First-principles data

PW6B95-D3(BJ)//ωB97X-D3(BJ) predicts that the product complex of the gas-phase ligand exchange BBr2CH2CH3 + Zn(C2H5)2 → BBr(CH2CH3)2 + Zn(C2H5)Br (singlet) (remark: not checked against measurements) has a H − H(separated reactants) at 298 K of -162.0 kJ/mol.
HSE06 ΔSCF on r2SCAN+rVV10 geometries predicts that a C atom (in C2H6ClSi; bonded to 3 H and Si; one of 2 alike) of reacted SiMe2Cl2 (split into C2H6ClSi (on Hf and O) and Cl (on Hf)) on hydroxyl-covered monoclinic HfO₂(1̄11) with OH densities of 2.3 nm⁻² (terminal) and 2.3 nm⁻² (bridging) (adsorbed at a surface density of 0.76 × 10¹⁴ per cm²) (remark: its lab check passed, but had no case like this; other products may be lower) has a C 1s BE (vs. E_vac of the adsorbate-free surface, one-point calibration to experiment) of 289.21 eV.
PBEsol predicts that Cr solute substituting for Nb at the edge dislocation with Burgers vector 1/2⟨111⟩ in Nb (Im3̄m, cubic) (Burgers vector b = 1/2⟨111⟩, ξ = ⟨112⟩, glide on (110), linear defect density of 1 per 8.0 Å) has a nearest-neighbor distance of Cr in the bulk of 2.75 Å and a net charge on the chromium atom from Löwdin population analysis, in the bulk of 0.34 e.
RPBE on rescaled r2SCAN geometries gives the F-H complex (off-center substitutional F at the Ru site, interstitial H) in Ru (P6₃/mmc, hexagonal) (pair at 3.55 Å in a cell of 96 lattice sites, no bridging host atoms, 3 Ru in the first shell of F, 6 in that of H) (remark: not checked against measurements; may include binding to the vacancy beside F; the interaction reaches far, so further shells and periodic images may matter) a binding energy (positive for attraction) of 0.064 eV.
DD-PBE0 on HSE06 geometries gives Y on C's site in C (Fd-3m) (charge +2, spin 3/2, about C3v symmetry, nucleus: C with 4 C at 1.52 to 1.55 Å, 2.21 Å from the atom with the most spin, mean of 3 alike) (remark: the ground state is unsure) a ¹³C Fermi contact term a of 8.52 MHz, a b(¹³C) (where A∥ = a + 2b) of 1.62 MHz and a local spin population from Voronoi analysis of 0.035 electrons.
harmonic transition-state theory on optB88-vdW//rev-vdW-DF2 predicts that the reaction SiH3Cl* → SiH3* + Cl* on Si-terminated C54-TiSi2(111) precovered with 10.3 CH3 per nm² (1.36 nm² cell) (remark: the same calculation in rev-vdW-DF2 missed its lab check on clean surfaces' barriers; the surface itself rearranges; the layer rearranges into a lower form than its reference; the layer has a lower arrangement that the search missed; counts from the reactant's rearranged layer; the top may be too high, as its layer is in a higher form than the reactant's; may include a further rebuilding of the surface; the barrier may be too low, as DFT didn't follow the whole path) has a log10 of the rate constant of the forward reaction in s⁻¹ at 200 °C of -17.7, a log10 of the rate constant of the forward reaction in s⁻¹ at 300 °C of -12.9 and a log10 of the rate constant of the forward reaction in s⁻¹ at 400 °C of -9.5.
binary-encounter-Bethe (BEB) theory on G0W0 levels//ωB97X-D3(BJ) predicts that gaseous COS (name: carbonyl sulfide) (remark: this method missed its lab check) has a peak electron-impact TICS of 6.21 Å².
r2SCAN molecular dynamics gives the recoil ejection of W from the surface of surface obtained by adding 3.5 O atoms per nm² to bare W(110) (outward kick perpendicular to the surface on the W atom (10 W-W plus 1 W-O surface bonds, 1.15 Å below the top atom), 0.85 nm² supercell at 0 K) (remark: this method missed its lab check on differences between elements' cohesive energies; the free atom's calculated spin isn't the real one's; it probably has to squeeze past another atom; from the kinematics of one elastic head-on hit from behind, so not a sputtering threshold) a minimum He ion energy needed to transfer the threshold recoil energy of 140 eV, a minimum Ne ion energy needed to transfer the threshold recoil energy of 32.8 eV, a minimum Ar ion energy needed to transfer the threshold recoil energy of 19.9 eV, a minimum Kr ion energy needed to transfer the threshold recoil energy of 13.6 eV, a minimum Xe ion energy needed to transfer the threshold recoil energy of 12.0 eV and a threshold electron energy for knock-on ejection of 613 keV.
optB88-vdW//rev-vdW-DF2 gives the reaction NiCp(NO)* → Ni(cyclo[CCHCHCHCH])(NO)* + H* on Ni-terminated δ-Ni2Si(100) (axes b < a < c) precovered with 15.3 Si per nm² (1.05 nm² surface supercell) (remark: this method puts whole depositions too far uphill; the surface itself rearranges; an adsorbed state may be short-lived) a reaction energy at infinite separation of the adsorbed species of -0.41 eV.
r2SCAN on HSE06 geometries gives Ga-site Cd in β-Ga₂O₃ (C2/m, monoclinic) (charge 0, spin 1/2, on the Ga site with 6 O at a mean 2.00 Å, about C1 symmetry, nucleus: Ga with 4 O at 1.82 to 1.88 Å, 1.88 Å from the atom with the most spin) a ⁶⁹Ga nuclear quadrupole coupling eQV_zz/h of 14.9 MHz and a local spin population from Voronoi analysis of -0.003 electrons.
binary-encounter-Bethe (BEB) theory on G0W0 levels//ωB97X-D3(BJ) gives gaseous MoOCl3 (name: trichlorooxomolybdenum) (remark: not checked against measurements) an electron-impact ionisation rate coefficient for Maxwellian electrons at kT = 2 eV of 2.6e-16 m³/s, an electron-impact ionisation rate coefficient for Maxwellian electrons at kT = 3 eV of 2.6e-15 m³/s, an electron-impact ionisation rate coefficient for Maxwellian electrons at kT = 5 eV of 1.9e-14 m³/s and an electron-impact ionisation rate coefficient for Maxwellian electrons at kT = 10 eV of 1.1e-13 m³/s.
optB88-vdW//rev-vdW-DF2 gives adsorbed Ru(CO)₅ on the aluminum-terminated (100) surface of RuAl already bearing 5.0 C₂H₅ per square nanometer (1.61 nm² surface supercell) (remark: a rough estimate, and no saddle) an energy required to push the molecule through the adsorbed layer, relative to the gas of 0.69 eV.
rev-vdW-DF2 predicts that AlF adspecies on the Al termination of NiAl(100) (remark: this method missed its lab check) has an E_ad (negative = bound) of -2.44 eV and a ΔE_f (vs. Al(s), HF(g), H₂(g)) of -2.39 eV.
ωB97X-D3(BJ) gives the gas-phase TS for protolytic formation of RuH₂F₃ from RuHF₄ and H₂ with release of HF (via the spin-doublet route) (remark: spin-contaminated) a breaking Ru–F bond length of 2.02 Å, a MBO(Ru–F) for the breaking bond of 0.55, a length of the breaking H–H bond of 0.91 Å, a Mayer bond order of the breaking H-H bond of 0.50, a d(Ru–H) of the forming bond of 1.83 Å and a Mayer bond order of the incipient Ru···H bond of 0.47.
PBEsol gives the band of the O-C stretch of CH2 bonded to C and O (mixed with the C-C stretch of CH3 bonded to C; 2 modes per cell) at the reacting site after the step O-H* + Si(OEt)4 → O-Si(OEt)3* + EtOH on amorphous InGaZnO4 with 6.9 OH per nm² (1.2 nm² cell) (remark: such values missed their lab check in r2SCAN+rVV10; one small patch, and a learned potential made the glass; the product may have lower forms) a mean harmonic wavenumber weighted by IR intensity of 1060 cm⁻¹.
r2SCAN+rVV10//rev-vdW-DF2 gives the surface step chd* → cyclo[CH₂CHCHCHCHCH]* + H* on the Ir(111) surface carrying 2.9 preadsorbed CH₂CHCH₂ per nm² (1.03 nm² cell, chd: 1,3-cyclohexadiene) (remark: the same calculation in rev-vdW-DF2 missed its lab check on clean surfaces' barriers; the layer rearranges into a higher form than its reference, and a lower one may exist; any barrier to entering the layer is left out) an E_TS − E(gas-phase reactant) of -1.68 eV.
r2SCAN gives Al on Ge's site next to interstitial O in diamond-cubic Ge (Fd-3m) (at the measured lattice, charge -1, Cs symmetry, local vibrational mode: the 2nd highest of 4) a harmonic wavenumber of 536 cm⁻¹, a harmonic frequency calculated in the 64-atom host supercell with one k-point of 531 cm⁻¹ and a harmonic vibrational frequency with ¹⁸O substituted for ¹⁶O at the defect O atom of 525 cm⁻¹.
TASK on r2SCAN+rVV10 geometries predicts that a shorted MIM capacitor with a wurtzite AlN(0001) dielectric and Pt(111) electrodes (8 cation planes thick, fcc Pt strained to fit the film, abrupt single-domain model, with 1/3 N added for each outermost cation at its top interface, polarized toward the top interface) (remark: not checked against measurements; an electrode reconstructed) has an out-of-plane electric field in the film (negative when opposite to the polarization) of -3.0 MV/cm.
r2SCAN+rVV10 predicts that perovskite SrTiO₃:Ba,Zr (2 Ba_Sr + 2 Zr_Ti per 8 f.u.) (Cc structure, single quasi-random supercell, no applied stress, pseudo-cubic axes a, b, c from shortest to longest) (remark: not checked against measurements; omits the quantum motion that keeps real SrTiO3 non-polar; includes local shifts around the defects) has an average a-axis polar displacement of titanium atoms of 0.065 Å, an average polar displacement of Ti along b of 0.065 Å and a mean polar off-centring of titanium along the c axis of 0.137 Å.
LAK on r2SCAN geometries gives an O atom (bonded to 4 Zn; 2.97 Å from the defect) at an O vacancy (charge 0; the missing O was bonded to 4 Zn; nearest metals Zn at 1.2 Å, Zn at 1.5 Å, Zn at 2.6 Å, Zn at 3.0 Å and Zn at 3.0 Å) in amorphous In-Zn oxide (In:Zn = 1:3) (remark: such values missed their lab check; a learned potential made the glass; it may ionize in a larger cell; includes a lasting rearrangement of the glass) an oxygen-17 quadrupolar coupling C_Q of -2.28 MHz.
PBEsol ΔSCF on r2SCAN geometries predicts that a W atom (bonded to 2 O at 2.05 to 2.07 Å and 6 W at 2.69 to 3.23 Å; bonded to the added O; in the electrode's outer plane that the polarization points towards) at interstitial O (1.9 Å into the orthorhombic Hf0.5Zr0.5O2 from the electrode's outer plane that the polarization points towards) in a stack of W(001)/o-Hf₀.₅Zr₀.₅O₂/W(001) heterostructure with excess O at an areal density of 6.0 nm⁻² (remark: atoms' shifts narrowly missed their lab check; one small model of the interface; the stack has a lower, rebuilt form; includes a wider rearrangement of the stack) has a Fermi-level-referenced W 4f7/2 binding energy (calibrated with one measured line) of 31.47 eV, a W 4f core-level shift relative to the mean binding energy inside the defect-free electrode of 0.43 eV, an initial-state component of the W 4f binding-energy shift, referenced to the average peak position inside the electrode in the defect-free structure of 0.63 eV and a screening term of ΔBE(W 4f) vs. avg. BE inside the electrode without the defect of -0.20 eV.
LAK on r2SCAN geometries gives an In atom (bonded to 5 O at 2.02 to 2.34 Å) in non-crystalline In–Ga–Zn oxide with [In]:[Ga]:[Zn] = 5:1:3 (non-defective cell, melt-quench realization 5) (remark: such values missed their lab check, which had only other elements; a learned potential made the glass) a ¹¹⁵In NMR quadrupolar coupling parameter C_Q of -337 MHz.
r2SCAN+rVV10 on rescaled PBEsol geometries gives a (202̄1)-oriented surface of Co (P6₃/mmc, hexagonal) (unreconstructed stepped surface, (101̄1) terraces with closely spaced top two planes, edge termination second lowest in PBEsol energy, with 6-fold coordinated Co as its least coordinated atom) (remark: not checked against measurements; a single point with large forces left, so relaxing it would change the energy) a surface energy per unit area of 3.08 J m⁻². Experimentally, Co (Fm-3m) has a mean surface energy of 1.95 J/m² (solid-vapour, near melting point).
r2SCAN predicts that a Ga atom (bonded to 5 O; 3.50 Å from the defect) at an O vacancy (charge 0; the missing O was bonded to 3 Ga; nearest metals Ga at 1.3 Å, Ga at 1.4 Å, Ga at 3.0 Å, Ga at 3.2 Å and Ga at 3.5 Å) in a-GaZnO (Ga:Zn = 5:1) (remark: not checked against measurements; a learned potential made the glass; includes a lasting rearrangement of the glass; with the core hole its sign may differ) has an initial-state gallium 1s core-electron binding energy minus its mean value in the film without defects of -0.14 eV and a ΔE_B(Ga 1s, initial state) with respect to the same site in the defect-free cell of 0.41 eV.